Calculated properties

| Crystal | Symmetry | System | Theory | Remark | Result |
|---|---|---|---|---|---|
| pristine tungsten (110) substrate | - | O atom (bonded to H and C, and to W of the surface) of intact adsorbed EtOH, coverage 0.88 per nm² | r2SCAN ΔSCF on r2SCAN+rVV10 geometries | not checked against measurements | core-level O 1s binding-energy shift (relative to O bonded to H and C in gaseous EtOH, after adding the adsorbate-free surface's work function) -0.30 eV; initial-state part of the O 1s shift (relative to O bonded to H and C in gaseous EtOH, after adding the adsorbate-free surface's work function) 3.03 eV; final-state (screening) part of the O 1s shift (relative to O bonded to H and C in gaseous EtOH, after adding the adsorbate-free surface's work function) -3.33 eV |
| the reaction W(CH3)5* → W(CH3)4* + CH3* on Si-terminated tetragonal WSi2(112) | - | - | harmonic transition-state theory on optB88-vdW//rev-vdW-DF2 | the same calculation in rev-vdW-DF2 missed its lab check on barriers; further bonds break past the saddle | log₁₀ of the forward rate constant kf (s⁻¹) at 200 °C 13.0; log₁₀ of the forward rate constant kf (s⁻¹) at 300 °C 13.1; log₁₀ of the forward rate constant kf (s⁻¹) at 400 °C 13.1; common logarithm of the rate constant of the back reaction in s⁻¹ per site, at 300 °C and unit coverages -7.3 |
| amorphous In-Ga-Zn-O (In:Ga:Zn = 4:2:3) | - | H atom (neighbours In at 1.81 Å (which has 5 O), Zn at 1.99 Å (4 O); nearest O at 2.52 and 2.71 Å; H at 2.16 Å) at an O vacancy holding two H (charge 0; as two H on metals; the missing O was bonded to 3 In and 1 Zn; nearest metals Zn at 2.1 Å, In at 2.2 Å, In at 2.3 Å, In at 2.5 Å and Zn at 3.1 Å) | DFT-r2SCAN | such values missed their lab check, which had only other elements; a learned potential made the glass | nuclear quadrupole coupling constant C_Q of ²H 0.056 MHz; ηQ 0.07 |
| zirconium–platinum neutral-atom pair in isolation | - | lowest electronic state found, head-on collision, by centre-of-mass energy | scalar-relativistic r2SCAN | not checked against measurements; r2SCAN's free Zr atom has a configuration that isn't the lowest in CCSD(T); lacks spin-orbit coupling, which matters here | internuclear separation at closest approach for E = 1 eV 1.731 Å; internuclear separation at closest approach for E = 3 eV 1.685 Å; internuclear separation at closest approach for E = 10 eV 1.574 Å; internuclear separation at closest approach for E = 30 eV 1.408 Å; internuclear separation at closest approach for E = 100 eV 1.175 Å |
| reaction TaF3(OH)(g) + e⁻ → TaF3⁺(g) + OH(g) + 2e⁻ | - | - | CCSD(T)//ωB97X-D3(BJ) | not checked against measurements | Eth (thermochemical, 0 K) 12.91 eV |
| Al,Ta-codoped polar orthorhombic HfO2 (Pca2₁) with 3.12% Al and 3.12% Ta on the cation sites | - | stress-free, one quasi-random Hf30AlTaO64 cell, uniform polarization reversal through the tetragonal structure | DFT (LDA) | the same calculation in r2SCAN+rVV10 missed its lab check; the tetragonal structure is distorted; real films switch at far lower fields | intrinsic switching field from the maximum slope of the energy path, forward 19.9 MV/cm; intrinsic Ec from the steepest slope of the path (backward) 19.5 MV/cm |
| adsorbed Cl monomer on clean TaN(100) (cubic, distorted) | - | - | rev-vdW-DF2 | the same calculation in r2SCAN+rVV10 missed its lab check on barriers; a soft, vacancy-free slab, unlike the real crystal | minimum activation energy for surface diffusion by hopping 0.333 eV |
| overlayer of SiCl on Si-terminated C54-phase TiSi2(111) | - | 1.36 nm² cell | r2SCAN+rVV10//rev-vdW-DF2 | not checked against measurements; the surface itself rearranges | integral formation energy per adsorbate at 2.9 nm⁻² coverage, vs. SiH4(g), HCl(g) and H2(g) -1.21 eV; integral formation energy per adsorbate at 4.4 nm⁻² coverage, vs. SiH4(g), HCl(g) and H2(g) -1.20 eV; integral formation energy per adsorbate at 8.8 nm⁻² coverage, vs. SiH4(g), HCl(g) and H2(g) -1.11 eV; integral formation energy per adsorbate at 10.3 nm⁻² coverage, vs. SiH4(g), HCl(g) and H2(g) -0.98 eV |
| amorphous In-Ga-Zn oxide (In:Ga:Zn = 1:3:6) | - | O atom (bonded to 4 Zn; 3.80 Å from the defect) at interstitial H (charge +1; as a hydroxyl; nearest metals Zn at 2.4 Å, Zn at 2.5 Å, Zn at 2.5 Å, Zn at 2.6 Å and Ga at 2.8 Å) | HSE06 on r2SCAN geometries | such values missed their lab check; a learned potential made the glass | oxygen-17 quadrupolar coupling C_Q 3.33 MHz |
| single Ru atom on S-deficient freestanding monolayer 1T-SnS2, one S atom removed from the top surface | - | - | rev-vdW-DF2 on r2SCAN+rVV10 geometries | not checked against measurements | through-plane migration barrier across the sheet from the deepest site 3.06 eV |
| InGaZnO4 in the amorphous phase | - | O atom (bonded to 4 Zn; 3.13 Å from the defect) at an O vacancy (charge 0; the missing O was bonded to 1 In, 1 Ga and 1 Zn; nearest metals Ga at 1.7 Å, Zn at 1.8 Å, In at 2.4 Å, Zn at 3.2 Å and In at 3.4 Å) | DFT-r2SCAN | such values missed their lab check; a learned potential made the glass | oxygen-17 quadrupolar coupling C_Q -1.76 MHz; ηQ 0.70 |
| the reaction CH3CH2C* → CH3CHC* + H* on Al-terminated RuAl(100) | - | - | optB88-vdW//rev-vdW-DF2 | the same calculation in rev-vdW-DF2 missed its lab check | activation energy from the adsorbed reactant 0.55 eV |
| Si | Fd-3m | ordered alloy with C on 1 of 16 Si sites, neutral Si15C cell of symmetry F-43m, in shear on (111) along [11-2], other stresses relaxed | DFT-r2SCAN | - | change in volume when sheared to 1.4% strain 0.0 %; change in volume when sheared to 3.5% strain 0.0 %; change in volume when sheared to 7% strain -0.1 %; change in volume when sheared to 10.5% strain -0.4 %; change in volume when sheared to 14% strain -0.7 %; change in volume when sheared to 17.5% strain -1.2 % |
| gas-phase reaction e + SiClBr3 → SiClBr2 + Br⁺ + 2e | - | - | PBE0-D3(BJ)//ωB97X-D3(BJ) | not checked against measurements | Eth (thermochemical, 0 K) 15.48 eV |
| Mo(cyclo[C(CHCH3)CHCHCHCH])(EtCp) adsorbed on Mo(110) | - | - | r2SCAN+rVV10//rev-vdW-DF2 | the same calculation in rev-vdW-DF2 missed its lab check | reaction energy of formation from solid molybdenum, gaseous CH4 and gaseous H2 11.75 eV |
| aluminum nitride | - | point defect K_i | DFT-HSE06 | this charge state isn't settled | nearest-neighbour K–N distance, charge state +1 2.16 Å; nearest-neighbour K–N distance, charge state -1 2.23 Å |
| NiSi(010) (clean surface, Pnma indexing, b = shortest axis) | - | F atom (bonded to W, and to Si of the surface; F-W 2.25 Å, F-surface Si 1.68 Å) of intact adsorbed WF6, coverage 0.89 per nm² | RPBE ΔSCF on r2SCAN+rVV10 geometries | not checked against measurements; the thin slab distorts; the surface is metastable, as it has a lower form; partly dissociated, with a bond stretched by over 18%; at best metastable, as a reacted form is lower | F 1s binding energy shift relative to F bonded to W in gas-phase WF6 (work function of the adsorbate-free surface added) -2.71 eV |
| Ge(110) surface with each topmost Ge atom bonded to one H atom | - | etch step (*Ge)(*GeH)2GeH + H2(g) → (*Ge)(*GeH)GeH2 + *GeH2 (H2 breaking the Ge-Ge chain bond), 1.36 nm² cell | HSE06-D3(BJ)//r2SCAN+rVV10 with a CCSD(T) cluster correction | r2SCAN+rVV10 missed its lab check on barriers | E_act (adsorbed reactants → TS) 3.16 eV; energy of the transition state with respect to the infinitely separated reactants 3.12 eV; reverse activation barrier 2.21 eV |
| Te-doped GaN (P63mc, 6.25% of N sites substituted, 2.7×10²¹ cm⁻³) | - | periodic array of neutral dopants, at the undoped r2SCAN lattice, no spin-orbit coupling | LAK on r2SCAN geometries | not checked against measurements; its carriers are neither clearly free nor bound; the valence band edge is ill-defined | mean energy of the Te p level in the valence band (above the valence band edge) -0.15 eV; bottom of the Te p level in the valence band (above the valence band edge) -0.34 eV; top of the Te p level in the valence band (above the valence band edge) 0.03 eV; filling of the Te p level in the valence band 100 %; share on Te of the Te p level in the valence band 31 % |
| gaseous 1,1-dimethylhydrazine (Me2NNH2) | - | C atom (bonded to 3 H and N; one of 2 alike), isolated molecule | PBEsol ΔSCF on r2SCAN+rVV10 geometries | - | C 1s CEBE (vs. vacuum, calibrated to one measured line) 291.28 eV; C 1s XPS peak shift in binding energy, referenced to C with 4 bonded H neighbours in CH4 vapour 0.44 eV |
| Si–Ge bond cleavage in SiH2(GeH3)-GeH3 (a cluster model of SiGe) by HF together with H3O⁺ in aqueous solution | - | 3 further explicit waters, etchant at 1 mol/L, its parts already together, direct path with no adduct | r2SCAN-D4/SMD//B3LYP-D4 | this method missed its lab check; the change with temperature is unreliable; ωB97M-V's barriers for Ge and SiGe are far above those from measured etch rates | log10 k (Eyring, per bond, k in s⁻¹, 80 °C, 1 M preassociated etchant) -7.4 |
| hydroxylated α-Al2O3(0001), with 15.3 bridging OH per nm² | - | band of the O-H stretch of hydrogen-bonded OH bonded to two Al (one mode per cell) at the reacting site before the step O-H* + O-HfCl3* → (O)2HfCl2* + HCl (earlier: HfCl4 binds at O-H and loses Cl as HCl), 1.4 nm² cell | DFT-PBEsol | not checked against measurements | surface-normal component of the infrared intensity per cell 8.0 km/mol |
| Ru(0001)-p(2×2)-O (θ = 1/4, hcp sites) | - | C atom (in C4H12N2Si; bonded to 3 H and N; C-N 1.46 Å; one of 2 alike) of reacted SiH2(NMe2)2 (split into C4H12N2Si (on O and Ru) and 2 × H (on Ru)), coverage 0.99 per nm² | r2SCAN on r2SCAN+rVV10 geometries | other products may be lower | Bader atomic charge q(C) in the electronic ground state 0.35 e; range (max − min) of C 1s shifts over like atoms in the initial-state approximation 0.18 eV |
| wurtzite-type Al0.67Sc0.33N with lanthanum substituted on 16.7% of the cation sites | - | (0001) film at -1% biaxial strain, one quasi-random Al24Sc16La8N48 cell | DFT-PBEsol | not checked against measurements | piezoelectrically stiffened longitudinal sound velocity along the c axis 7.16 km/s |